According to DFT (LDA), Zn/Ti co-substituted wurtzite GaN with cation-site fractions of 8.33% Zn and 8.33% Ti ((0001) layer biaxially strained by +2%, one Ga40Zn4Ti4N48 quasirandom cell, no configurational averaging) (remark: not checked against measurements) has a piezoelectric coupling coefficient k_t^2 of 4.3 %. At the vdW-DF2 level, BuPO3H2 adsorbed on bare Co(0001) (intact molecule, surface coverage 0.68 nm^-2) (remark: the same calculation in r2SCAN+rVV10 missed its lab check) shows an adsorption energy (negative if bound) of -0.85 eV. At the scalar-relativistic r2SCAN level, an isolated H⁰–Ta⁰ atom pair (lowest-lying state found, measured from the free-atom dissociation limit) (remark: not checked against measurements; lacks spin-orbit coupling, which matters here) shows an interatomic potential energy U(r) at r = 0.45 Å of 173.6 eV, an interatomic potential energy U(r) at r = 0.5 Å of 128.0 eV, an interatomic potential energy U(r) at r = 0.6 Å of 72.14 eV, an interatomic potential energy U(r) at r = 0.7 Å of 41.98 eV, an interatomic potential energy U(r) at r = 0.8 Å of 24.92 eV and an interatomic potential energy U(r) at r = 0.9 Å of 14.73 eV. According to ωB97M-V//ωB97X-D3(BJ), gaseous SbO(OH)2 (name: dihydroxooxoantimony) has an oxygen 2p content of the orbital vacated by vertical electron removal of 95 % and an rms radius of the orbital vacated by ionization without geometry relaxation of 1.2 angstrom.